Computed values

Crystal	Space group	Functional	Result
trigonal CoSe	P-3m1, no. 164	HSE	computed direct band gap 1.99 eV
monoclinic PtTe4Cl	C2/m, no. 12	r2SCAN+rVV10	computed direct band gap 0.59 eV; computed E_gap with SO coupling 0.13 eV
rhombohedral KAc2US6	R3, no. 146	HSE	computed direct band gap 2.82 eV
monoclinic Rb2LiPa2Se6	C2/m, no. 12	r2SCAN+rVV10	computed direct band gap 0.46 eV; computed E_gap with SO coupling 0.28 eV
maximum microcline (KAlSi3O8)	-	HSE	computed direct band gap 6.92 eV; computed E_gap with SO coupling 6.87 eV
Cd(BF4)2	C2/c	HSE	computed direct band gap 8.24 eV; computed E_gap with SO coupling 8.24 eV
orthorhombic RbF·H2O	Pnma, no. 62	HSE	computed direct band gap 7.50 eV; computed E_gap with SO coupling 7.50 eV
triclinic C26H36Br2N4O6	P-1, no. 2	HSE	computed direct band gap 4.13 eV; computed E_gap with SO coupling 4.06 eV